DFT results

- tetragonal Tl$_{2}$MnBrCl$_{5}$ (space group I4mm): hybrid DFT (HSE06) largest atomic spin magnetic moment 3.243 μ_B